Task: estimate the HSE06 + transition-state theory with a kT/h prefactor result for a threefold-coordinated C atom with one dangling bond and three Si neighbours, near the interface between SiO<sub>2</sub> and the polar (0001) and (000-1) faces of 4H-SiC (model no. 4) (0.8 Å into the 4H-SiC from interface 2, the C face, (000-1), of 4H-SiC against SiO2, total charge 0, reaction: C• + H2 → C-H + H) (remark: one path at one site in one model; this method missed its lab check).
Answer: log10 of the zero-point-corrected forward rate per second (at 125 °C) 7.3, log10 of the zero-point-corrected forward rate per second (at 400 °C) 9.8, log10 of the zero-point-corrected reverse rate per second (at 125 °C) 6.4 and log10 of the zero-point-corrected reverse rate per second (at 400 °C) 9.3

Q: What does RPBE + transition-state theory with a kT/h prefactor give for an O vacancy near the interface of amorphous SiO2 on amorphous InGaZnO4 (model 2) (5.4 Å into the amorphous SiO2 from interface 1, total charge 0, reaction: Si-Si + NH3 → Si-NH2 + H-Si) (remark: one path at one site in one model; not checked against measurements)?
A: The log10 of the zero-point-corrected forward rate per second (at 125 °C) is -13.1, the log10 of the zero-point-corrected forward rate per second (at 400 °C) is -2.2, the log10 of the zero-point-corrected reverse rate per second (at 125 °C) is -7.3 and the log10 of the zero-point-corrected reverse rate per second (at 400 °C) is 1.2.

Q: What does r²SCAN + transition-state theory with a kT/h prefactor give for an interfacial Si dangling bond (O₂Si back-bonds) at the Si(001)/SiO<sub>2</sub> interface, structural model 2 (0.9 Å into the amorphous SiO2 from interface 1, total charge 0, reaction: Si• + H2 → Si-H + H) (remark: one path at one site in one model; the same calculation in HSE06 missed its lab check)?
A: The log10 of the zero-point-corrected forward rate per second (at 125 °C) is 2.7 and the log10 of the zero-point-corrected forward rate per second (at 400 °C) is 7.1.

Q: What does r²SCAN + transition-state theory with a kT/h prefactor give for a near-interface Si dangling bond (two Si neighbors and one O neighbor) in the HfO<sub>2</sub>/nitrided SiO<sub>2</sub> gate stack on Si(001) (0.4 Å into the Si from interface 4, the lower (001) face of Si against SiO2, total charge 0, reaction: Si• + H2 → Si-H + H) (remark: one path at one site in one model; the released atom ends up bonded, not free; more than one step, with one saddle converged; the same calculation in HSE06 missed its lab check)?
A: The log10 of the zero-point-corrected forward rate per second (at 125 °C) is 2.1 and the log10 of the zero-point-corrected forward rate per second (at 400 °C) is 6.8.